Computed values

We ran r²SCAN on the (100) surface of ScZr2Co [Pnma] (6.2 Å film) and found that its ⟨dNN⟩ is 2.452 Å, its height difference between the highest and lowest nuclei in the film is 4.938 Å and its shortest interatomic distance d_min is 2.369 Å.
We ran r²SCAN on the GaBaSbF (100) surface [P4/nmm] (slab thickness = 9.6 Å) and found that its ⟨dNN⟩ is 2.637 Å, its height difference between the highest and lowest nuclei in the film is 7.498 Å and its shortest interatomic distance d_min is 2.547 Å.